Simulation summary

Q: What does transition-state theory on r2SCAN-D4//PBE0-D3(BJ) give for the gas-phase reaction Sn(OiPr)4 → SnH(OiPr)3 + Me2CO (remark: not checked against measurements)?
A: The log10 of the high-pressure rate constant in s⁻¹ (200 °C) is -3.7, the log10 of the high-pressure rate constant in s⁻¹ (300 °C) is -0.5 and the log10 of the high-pressure rate constant in s⁻¹ (400 °C) is 1.7.

Q: What does transition-state theory on CCSD(T)//PBE0-D3(BJ) give for the gas-phase reaction BiH2Et → BiH + C2H6 (remark: not checked against measurements; a structure keeps a stray imaginary mode; the products need a change of spin)?
A: The log10 of the high-pressure rate constant in s⁻¹ (200 °C) is -2.7, the log10 of the high-pressure rate constant in s⁻¹ (300 °C) is 0.1 and the log10 of the high-pressure rate constant in s⁻¹ (400 °C) is 2.1.

Q: What does transition-state theory on PBE0-D3(BJ) give for the gas-phase reaction PH2Et → PH3 + C2H4 (remark: not checked against measurements)?
A: The log10 of the high-pressure rate constant in s⁻¹ (200 °C) is -18.2, the log10 of the high-pressure rate constant in s⁻¹ (300 °C) is -12.6 and the log10 of the high-pressure rate constant in s⁻¹ (400 °C) is -8.7.

Q: What does transition-state theory on PBE0-D3(BJ) give for the gas-phase reaction TeH(iBu) → TeH2 + Me2C=CH2 (remark: not checked against measurements)?
A: The log10 of the high-pressure rate constant in s⁻¹ (200 °C) is -7.8, the log10 of the high-pressure rate constant in s⁻¹ (300 °C) is -3.8 and the log10 of the high-pressure rate constant in s⁻¹ (400 °C) is -1.0.

Q: What does transition-state theory on CCSD(T)//PBE0-D3(BJ) give for the gas-phase reaction Ga(OEt) → GaH + MeCHO (remark: not checked against measurements; the saddle lies below the separated products)?
A: The log10 of the high-pressure rate constant in s⁻¹ (200 °C) is -4.6, the log10 of the high-pressure rate constant in s⁻¹ (300 °C) is -1.3 and the log10 of the high-pressure rate constant in s⁻¹ (400 °C) is 1.1.

Q: What does transition-state theory on ωB97M(2)//PBE0-D3(BJ) give for the gas-phase reaction Zr(MeCp)(OiPr)3 → Zr(MeCp)(OH)(OiPr)2 + propene (remark: not checked against measurements)?
A: The log10 of the high-pressure rate constant in s⁻¹ (200 °C) is -15.6, the log10 of the high-pressure rate constant in s⁻¹ (300 °C) is -10.5 and the log10 of the high-pressure rate constant in s⁻¹ (400 °C) is -6.9.

Q: What does transition-state theory on r2SCAN-D4//PBE0-D3(BJ) give for the gas-phase reaction SiH3(OEt) → SiH2 + EtOH (remark: not checked against measurements; the saddle lies below the separated products)?
A: The log10 of the high-pressure rate constant in s⁻¹ (200 °C) is -19.8, the log10 of the high-pressure rate constant in s⁻¹ (300 °C) is -14.0 and the log10 of the high-pressure rate constant in s⁻¹ (400 °C) is -9.8.

Q: What does transition-state theory on r2SCAN-D4//PBE0-D3(BJ) give for the gas-phase reaction ZnH(OMe) → ZnH2 + HCHO (remark: not checked against measurements)?
A: The log10 of the high-pressure rate constant in s⁻¹ (200 °C) is -2.9, the log10 of the high-pressure rate constant in s⁻¹ (300 °C) is 0.0 and the log10 of the high-pressure rate constant in s⁻¹ (400 °C) is 1.9.

Task: estimate the transition-state theory on ωB97M(2)//PBE0-D3(BJ) result for the gas-phase reaction Ge(iBu)Cl3 → GeHCl3 + Me2C=CH2 (remark: not checked against measurements).
Answer: log10 of the high-pressure rate constant in s⁻¹ (200 °C) -21.6, log10 of the high-pressure rate constant in s⁻¹ (300 °C) -15.6 and log10 of the high-pressure rate constant in s⁻¹ (400 °C) -11.3

Task: estimate the transition-state theory on ωB97M(2)//PBE0-D3(BJ) result for the gas-phase reaction AlCl2(NEt2) → AlHCl2 + EtN=CHMe (remark: not checked against measurements; the saddle lies below the separated products).
Answer: log10 of the high-pressure rate constant in s⁻¹ (200 °C) -3.2, log10 of the high-pressure rate constant in s⁻¹ (300 °C) -0.3 and log10 of the high-pressure rate constant in s⁻¹ (400 °C) 1.8

Task: estimate the transition-state theory on CCSD(T)//PBE0-D3(BJ) result for the gas-phase reaction ZnH(NHtBu) → Zn + tBuNH2 (remark: not checked against measurements).
Answer: log10 of the high-pressure rate constant in s⁻¹ (200 °C) -14.5, log10 of the high-pressure rate constant in s⁻¹ (300 °C) -9.6 and log10 of the high-pressure rate constant in s⁻¹ (400 °C) -6.2

Task: estimate the transition-state theory on r2SCAN-D4//PBE0-D3(BJ) result for the gas-phase reaction InMe2(iBu) → InHMe2 + Me2C=CH2 (remark: not checked against measurements).
Answer: log10 of the high-pressure rate constant in s⁻¹ (200 °C) -0.6, log10 of the high-pressure rate constant in s⁻¹ (300 °C) 1.7 and log10 of the high-pressure rate constant in s⁻¹ (400 °C) 3.4

Q: What does transition-state theory on ωB97M(2)//PBE0-D3(BJ) give for the gas-phase reaction AlMe2(NEt2) → AlHMe2 + EtN=CHMe (remark: not checked against measurements; the saddle lies below the separated products)?
A: The log10 of the high-pressure rate constant in s⁻¹ (200 °C) is -3.4, the log10 of the high-pressure rate constant in s⁻¹ (300 °C) is -0.5 and the log10 of the high-pressure rate constant in s⁻¹ (400 °C) is 1.6.

Task: estimate the transition-state theory on ωB97M(2)//PBE0-D3(BJ) result for the gas-phase reaction Ga(tBu)Cl2 → GaHCl2 + Me2C=CH2 (remark: not checked against measurements).
Answer: log10 of the high-pressure rate constant in s⁻¹ (200 °C) -9.7, log10 of the high-pressure rate constant in s⁻¹ (300 °C) -5.8 and log10 of the high-pressure rate constant in s⁻¹ (400 °C) -3.0

Task: estimate the transition-state theory on CCSD(T)//PBE0-D3(BJ) result for the gas-phase reaction PH2(vinyl) → PH + C2H4 (remark: not checked against measurements; the products need a change of spin).
Answer: log10 of the high-pressure rate constant in s⁻¹ (200 °C) -9.4, log10 of the high-pressure rate constant in s⁻¹ (300 °C) -5.4 and log10 of the high-pressure rate constant in s⁻¹ (400 °C) -2.6

Q: What does transition-state theory on CCSD(T)//PBE0-D3(BJ) give for the gas-phase reaction Zn(NiPr2)2 → ZnH(NiPr2) + iPrN=CMe2 (remark: not checked against measurements)?
A: The log10 of the high-pressure rate constant in s⁻¹ (200 °C) is -5.7, the log10 of the high-pressure rate constant in s⁻¹ (300 °C) is -2.3 and the log10 of the high-pressure rate constant in s⁻¹ (400 °C) is 0.1.

Q: What does transition-state theory on ωB97M(2)//PBE0-D3(BJ) give for the gas-phase reaction Y(OMe)3 → YH(OMe)2 + HCHO (remark: not checked against measurements; the saddle lies below the separated products)?
A: The log10 of the high-pressure rate constant in s⁻¹ (200 °C) is -11.2, the log10 of the high-pressure rate constant in s⁻¹ (300 °C) is -6.1 and the log10 of the high-pressure rate constant in s⁻¹ (400 °C) is -2.5.

Q: What does transition-state theory on ωB97M-V//PBE0-D3(BJ) give for the gas-phase reaction Ga(NEt2) → Ga(NHEt) + C2H4 (remark: not checked against measurements; a lower saddle may have been missed)?
A: The log10 of the high-pressure rate constant in s⁻¹ (200 °C) is -17.3, the log10 of the high-pressure rate constant in s⁻¹ (300 °C) is -11.9 and the log10 of the high-pressure rate constant in s⁻¹ (400 °C) is -8.1.

Task: estimate the transition-state theory on ωB97M(2)//PBE0-D3(BJ) result for the gas-phase reaction AlH2(iPr) → AlH3 + propene (remark: not checked against measurements).
Answer: log10 of the high-pressure rate constant in s⁻¹ (200 °C) -0.9, log10 of the high-pressure rate constant in s⁻¹ (300 °C) 1.5 and log10 of the high-pressure rate constant in s⁻¹ (400 °C) 3.2

Task: estimate the transition-state theory on r2SCAN-D4//PBE0-D3(BJ) result for the gas-phase reaction AsH2(OMe) → AsH + MeOH (remark: not checked against measurements; the products need a change of spin).
Answer: log10 of the high-pressure rate constant in s⁻¹ (200 °C) -8.8, log10 of the high-pressure rate constant in s⁻¹ (300 °C) -4.9 and log10 of the high-pressure rate constant in s⁻¹ (400 °C) -2.1

Task: estimate the transition-state theory on CCSD(T)//PBE0-D3(BJ) result for the gas-phase reaction Ga(NEt2)3 → GaH(NEt2)2 + EtN=CHMe (remark: not checked against measurements).
Answer: log10 of the high-pressure rate constant in s⁻¹ (200 °C) -6.0, log10 of the high-pressure rate constant in s⁻¹ (300 °C) -2.6 and log10 of the high-pressure rate constant in s⁻¹ (400 °C) -0.3

Task: estimate the transition-state theory on ωB97M-V//PBE0-D3(BJ) result for the gas-phase reaction BH2(vinyl) → BH + C2H4 (remark: not checked against measurements; the saddle lies below the separated products).
Answer: log10 of the high-pressure rate constant in s⁻¹ (200 °C) -24.8, log10 of the high-pressure rate constant in s⁻¹ (300 °C) -17.6 and log10 of the high-pressure rate constant in s⁻¹ (400 °C) -12.5

Task: estimate the transition-state theory on ωB97M(2)//PBE0-D3(BJ) result for the gas-phase reaction InCl2(StBu) → InCl2(SH) + Me2C=CH2 (remark: not checked against measurements).
Answer: log10 of the high-pressure rate constant in s⁻¹ (200 °C) -8.8, log10 of the high-pressure rate constant in s⁻¹ (300 °C) -4.7 and log10 of the high-pressure rate constant in s⁻¹ (400 °C) -1.8

Q: What does transition-state theory on r2SCAN-D4//PBE0-D3(BJ) give for the gas-phase reaction AsH2(OSiMe3) → AsH + SiMe3(OH) (remark: not checked against measurements; the products need a change of spin)?
A: The log10 of the high-pressure rate constant in s⁻¹ (200 °C) is -9.7, the log10 of the high-pressure rate constant in s⁻¹ (300 °C) is -5.7 and the log10 of the high-pressure rate constant in s⁻¹ (400 °C) is -2.8.